First-principles data

Q: What does LDA give for a Cl substitutional on F in cubic rubidium hexafluorotitanate(IV) (1 in 24)?
A: The theoretical largest gap near EF is 3.705 eV and the theoretical gap between the highest occupied and lowest unoccupied levels is 3.705 eV.

Task: estimate the PET-MAD-S 1.6 (machine-learned potential) result for Ba3Pd2Ag7 [No. 166].
Answer: lowest q = 0 optical phonon frequency ν_opt (minus sign if imaginary) 33.27 cm-1

Q: What does PBEsol give for the (10-10) surface plane of Fe2Co3Ge [No. 164] (6.9 Å film)?
A: The density of states within about 0.2 eV of the Fermi energy is 0.700 states/eV per atom, the spin polarization near EF is -31.74 % and the largest local spin magnetic moment μ_spin is 2.972 μ_B.

Q: What does r2SCAN give for a Sb substitutional on Sn in Zr5Sn3 [No. 193] (1 in 12)?
A: The density of states within about 0.4 eV of the Fermi energy is 0.603 states/eV per atom.

Q: What does PBEsol give for Re substituting for Mn in Sc3Zr3MnSb2 [P-62m] (25% Re)?
A: The density of states within about 0.4 eV of the Fermi energy is 1.096 states/eV per atom, the spin polarization near EF is 0.63 %, the total magnetic moment per cell is 1.577 μ_B and the largest local spin magnetic moment μ_spin is 0.548 μ_B.

Q: What does PBEsol give for the (100) surface plane of ScCuOS [No. 129] (12.6 Å film)?
A: The ionization potential (IP) is 4.38 eV.

Q: What does optB88-vdW give for the (11-20) surface of Ga4AlN2P3 [R3m] (3.6 Å film)?
A: The ionization potential (IP) is 5.98 eV.

Task: estimate the HSE12s result for CuSn2SeS3 [R-3m].
Answer: density of states within about 0.4 eV of the Fermi energy 0.316 states/eV per atom